DFT results

- MgCu2WO6 (space group R3, no. 146): PET-OMat-S (machine-learned potential) stiffness matrix element C44 37.70 GPa, VRH Poisson's ratio 0.353, isotropic aggregate V_P 5.502 km/s, polycrystalline shear wave velocity 2.620 km/s, θ_D from elastic constants 394.4 K